Simulation summary

At the LAK on r²SCAN geometries level, an O atom (bonded to 2 In and 2 Ga; 3.99 Å from the defect) at an O vacancy holding one H (charge -1; as H on metal; the missing O was bonded to 2 In and 2 Ga; nearest metals Ga at 1.7 Å, Ga at 1.9 Å, In at 2.9 Å, In at 3.4 Å and In at 3.4 Å) in In-Ga-Zn oxide (amorphous, 3:2:1 metal atomic ratio) (remark: such values missed their lab check; a learned potential made the glass; it may ionize in a larger cell; metals trap two of the electrons, and in HSE06 such forms are almost never as stable as charge +1; includes a lasting rearrangement of the glass) shows a NQCC C_Q for ¹⁷O of -3.28 MHz.
According to LAK on r²SCAN geometries, an O atom (bonded to 2 In and 1 Ga at 1.83 to 2.15 Å) (the lower in coupling of 2 such) in In-Ga-Zn oxide (amorphous, 2:1:2 metal atomic ratio) (melt-quench model no. 7, without defects) (remark: such values missed their lab check; a learned potential made the glass) has a NQCC C_Q for ¹⁷O of 3.98 MHz.
At the r²SCAN with semicore states level, an O atom (bonded to 1 In and 2 Ga at 1.85 to 2.21 Å) in amorphous In-Ga oxide (In:Ga = 1:2) (defect-free, quenched sample 6) (remark: such values missed their lab check; a learned potential made the glass) shows a NQCC C_Q for ¹⁷O of 5.16 MHz.
At the LAK on r²SCAN geometries level, an O atom (bonded to 2 Ga and 1 Zn; 3.02 Å from the defect) at an O vacancy holding two H (charge 0; as two H on metals; the missing O was bonded to 2 Ga and 1 Zn; nearest metals Ga at 1.7 Å, Ga at 2.0 Å, Zn at 2.4 Å, Zn at 3.0 Å and Zn at 3.3 Å) in amorphous Ga-Zn mixed oxide with a molar Ga-to-Zn ratio of 1:1 (remark: such values missed their lab check; a learned potential made the glass; the sign means little, as η is near 1) shows a NQCC C_Q for ¹⁷O of -2.98 MHz.
At the HSE06 on r²SCAN geometries level, an O atom (bonded to 1 In and 3 Zn; to 4 Zn without the defect; 3.55 Å from the defect) at an O vacancy (charge +2; the missing O was bonded to 1 Ga and 2 Zn; nearest metals Zn at 2.0 Å, Ga at 2.4 Å, Zn at 2.7 Å, Zn at 2.8 Å and Ga at 3.3 Å) in In-Ga-Zn oxide (amorphous, 2:1:3 metal atomic ratio) (remark: such values missed their lab check; a learned potential made the glass; includes a lasting rearrangement of the glass) shows a NQCC C_Q for ¹⁷O of 3.30 MHz.
At the HSE06 on r²SCAN geometries level, an O atom (bonded to 1 In and 3 Zn; 2.61 Å from the defect) at an O vacancy holding two H (charge 0; as two H on metals; the missing O was bonded to 1 In and 2 Zn; nearest metals Zn at 1.9 Å, In at 2.1 Å, Zn at 2.1 Å, Zn at 2.8 Å and Zn at 3.0 Å) in In-Ga-Zn oxide (amorphous, 5:1:6 metal atomic ratio) (remark: such values missed their lab check; a learned potential made the glass; includes a lasting rearrangement of the glass) shows a NQCC C_Q for ¹⁷O of -1.95 MHz.
According to LAK on r²SCAN geometries, an O atom (bonded to 3 Ga; 3.38 Å from the defect) at an O vacancy holding one H (charge -1; as H on metal; the missing O was bonded to 3 Ga; nearest metals Ga at 1.7 Å, Ga at 1.7 Å, Ga at 2.0 Å, Ga at 3.3 Å and Ga at 3.3 Å) in Ga2O3 in the amorphous state (remark: such values missed their lab check; a learned potential made the glass; metals trap two of the electrons) has a NQCC C_Q for ¹⁷O of 5.94 MHz.
At the r²SCAN with semicore states level, an O atom (bonded to 2 In, 1 Ga and 1 Zn at 1.89 to 2.28 Å) in In-Ga-Zn oxide (amorphous, 3:1:1 metal atomic ratio) (melt-quench model no. 7, without defects) (remark: such values missed their lab check; a learned potential made the glass) shows a NQCC C_Q for ¹⁷O of 2.27 MHz.
According to HSE06 on r²SCAN geometries, an O atom (bonded to 3 In and 1 Ga; 2.36 Å from the defect) at an O vacancy holding two H (charge 0; as two H on metals; the missing O was bonded to 2 In and 2 Ga; nearest metals In at 1.9 Å, Ga at 2.1 Å, In at 2.1 Å, Ga at 2.9 Å and Ga at 3.4 Å) in amorphous In-Ga oxide (In:Ga = 2:1) (remark: such values missed their lab check; a learned potential made the glass; includes a lasting rearrangement of the glass) has a NQCC C_Q for ¹⁷O of -2.01 MHz.
At the r²SCAN with semicore states level, an O atom (bonded to 3 In at 2.14 to 2.18 Å) in amorphous In-Zn mixed oxide with a molar In-to-Zn ratio of 2:1 (melt-quench model no. 7, without defects) (remark: such values missed their lab check; a learned potential made the glass) shows a NQCC C_Q for ¹⁷O of 4.30 MHz.
At the r²SCAN level, an O atom (bonded to 1 Ga and 3 Zn; 3.18 Å from the defect) at an O vacancy with one H 4.2 Å away (charge -1; as H on metal; the missing O was bonded to 1 In and 3 Zn; the metals nearest to the vacant site are Ga at 1.5 Å, In at 1.8 Å, Zn at 2.5 Å, Zn at 2.6 Å and Zn at 3.3 Å) in amorphous In-Ga-Zn oxide (In:Ga:Zn = 1:1:4) (remark: such values missed their lab check; a learned potential made the glass; metals trap two of the electrons, and in HSE06 such forms are almost never as stable as charge +1) shows a NQCC C_Q for ¹⁷O of -2.56 MHz and an electric field gradient asymmetry parameter of 0.79.
At the r²SCAN level, an O atom (bonded to 3 In and 1 Zn; to 3 In and 2 Zn without the defect; 3.38 Å from the defect) at interstitial H (charge -1; as a hydroxyl; nearest metals Zn at 2.5 Å, In at 2.5 Å, In at 2.7 Å, In at 2.8 Å and In at 3.0 Å) in amorphous In-Ga-Zn oxide (In:Ga:Zn = 4:1:1) (remark: such values missed their lab check; a learned potential made the glass; metals trap two of the electrons, and in HSE06 such forms are almost never as stable as charge +1; includes a lasting rearrangement of the glass) shows a NQCC C_Q for ¹⁷O of 1.99 MHz and an electric field gradient asymmetry parameter of 0.67.
According to r²SCAN, an O atom (bonded to 4 Zn; 3.63 Å from the defect) at interstitial H (charge -1; as a hydroxyl; nearest metals Ga at 2.4 Å, Ga at 2.6 Å, Zn at 2.6 Å, Zn at 2.8 Å and Zn at 3.0 Å) in amorphous Ga-Zn mixed oxide with a molar Ga-to-Zn ratio of 1:2 (remark: such values missed their lab check; a learned potential made the glass; metals trap two of the electrons, and in HSE06 such forms are almost never as stable as charge +1) has a NQCC C_Q for ¹⁷O of -1.43 MHz and an electric field gradient asymmetry parameter of 0.59.
According to HSE06 on r²SCAN geometries, an O atom (bonded to 3 In; 3.38 Å from the defect) at interstitial H (charge -1; as H on metal; nearest metals Ga at 1.6 Å, In at 2.9 Å, In at 3.1 Å, Zn at 3.2 Å and In at 3.3 Å) in In-Ga-Zn oxide (amorphous, 10:1:1 metal atomic ratio) (remark: such values missed their lab check; a learned potential made the glass; the structure isn't a minimum in HSE06; usually not the lowest form at this charge) has a NQCC C_Q for ¹⁷O of 3.26 MHz.
According to LAK on r²SCAN geometries, an O atom (bonded to 1 Ga and 2 Zn at 1.82 to 1.97 Å) in In-Ga-Zn oxide (amorphous, 1:3:6 metal atomic ratio) (melt-quench model no. 6, without defects) (remark: such values missed their lab check; a learned potential made the glass; the sign means little, as η is near 1) has a NQCC C_Q for ¹⁷O of -4.31 MHz.
According to r²SCAN, an O atom (bonded to 2 In and 2 Ga; 3.97 Å from the defect) at an O vacancy (charge +2; the missing O was bonded to 3 In and 1 Ga; nearest metals In at 1.9 Å, In at 2.2 Å, Ga at 2.4 Å, In at 2.6 Å and In at 3.3 Å) in amorphous In-Ga oxide (In:Ga = 3:1) (remark: such values missed their lab check; a learned potential made the glass) has a NQCC C_Q for ¹⁷O of 2.83 MHz and an electric field gradient asymmetry parameter of 0.52.
At the LAK on r²SCAN geometries level, an O atom (bonded to 3 In; 3.69 Å from the defect) at interstitial H (charge -1; as a hydroxyl; nearest metals In at 2.6 Å, In at 2.8 Å, In at 2.8 Å, In at 2.8 Å and In at 2.8 Å) in amorphous In-Zn oxide (In:Zn = 5:1) (remark: such values missed their lab check; a learned potential made the glass; it may ionize in a larger cell; metals trap two of the electrons, and in HSE06 such forms are almost never as stable as charge +1; includes a lasting rearrangement of the glass; the sign means little, as η is near 1) shows a NQCC C_Q for ¹⁷O of 3.70 MHz.
According to HSE06 on r²SCAN geometries, an O atom (bonded to 4 Zn; 2.78 Å from the defect) at an O vacancy with one H 4.0 Å away (charge -1; as H on metal; the missing O was bonded to 1 In, 1 Ga and 1 Zn; the metals nearest to the vacant site are Ga at 1.4 Å, In at 1.7 Å, Zn at 2.2 Å, Zn at 3.3 Å and In at 3.5 Å) in InGaZnO4 in the amorphous state (remark: such values missed their lab check; a learned potential made the glass; metals trap two of the electrons, and in HSE06 such forms are almost never as stable as charge +1) has a NQCC C_Q for ¹⁷O of 2.69 MHz.
According to LAK on r²SCAN geometries, an O atom (bonded to 2 Ga and 1 Zn; 2.38 Å from the defect) at interstitial H (charge -1; as a hydroxyl; nearest metals Ga at 2.4 Å, Ga at 2.6 Å, Ga at 2.8 Å, Ga at 2.9 Å and Ga at 3.1 Å) in amorphous Ga-Zn oxide (Ga:Zn = 2:1) (remark: such values missed their lab check; a learned potential made the glass; metals trap two of the electrons) has a NQCC C_Q for ¹⁷O of 4.56 MHz.
According to r²SCAN with semicore states, an O atom (bonded to 1 In and 2 Ga at 1.85 to 2.25 Å) in In-Ga-Zn oxide (amorphous, 2:3:1 metal atomic ratio) (melt-quench model no. 6, without defects) (remark: such values missed their lab check; a learned potential made the glass) has a NQCC C_Q for ¹⁷O of 4.07 MHz.
According to HSE06 on r²SCAN geometries, an O atom (bonded to 4 In and 1 Zn; 3.08 Å from the defect) at an O vacancy holding one H (charge +1; as H on metal; the missing O was bonded to 2 In and 2 Zn; nearest metals In at 1.9 Å, Zn at 2.0 Å, Zn at 2.4 Å, In at 2.6 Å and Ga at 3.5 Å) in In-Ga-Zn oxide (amorphous, 5:1:3 metal atomic ratio) (remark: such values missed their lab check; a learned potential made the glass) has a NQCC C_Q for ¹⁷O of -2.17 MHz.
According to HSE06 on r²SCAN geometries, an O atom (bonded to 3 Ga; 2.77 Å from the defect) at an O vacancy (charge +2; the missing O was bonded to 3 Ga; nearest metals Ga at 2.2 Å, Ga at 2.4 Å, Ga at 2.5 Å, Ga at 2.5 Å and Ga at 2.8 Å) in amorphous Ga-Zn oxide (Ga:Zn = 5:1) (remark: such values missed their lab check; a learned potential made the glass; includes a lasting rearrangement of the glass) has a NQCC C_Q for ¹⁷O of 5.84 MHz.
At the r²SCAN with semicore states level, an O atom (bonded to 3 Ga and 1 Zn at 1.90 to 2.10 Å) in In-Ga-Zn oxide (amorphous, 1:4:1 metal atomic ratio) (melt-quench model no. 8, without defects) (remark: such values missed their lab check; a learned potential made the glass; the sign means little, as η is near 1) shows a NQCC C_Q for ¹⁷O of -3.15 MHz.
According to r²SCAN, an O atom (bonded to 4 In; 3.12 Å from the defect) at an O vacancy holding two H (charge 0; as two H on metals; the missing O was bonded to 4 In; nearest metals In at 2.1 Å, In at 2.2 Å, In at 2.5 Å, In at 2.5 Å and Ga at 3.6 Å) in In-Ga-Zn oxide (amorphous, 3:1:2 metal atomic ratio) (remark: such values missed their lab check; a learned potential made the glass) has a NQCC C_Q for ¹⁷O of -1.58 MHz and an electric field gradient asymmetry parameter of 0.52.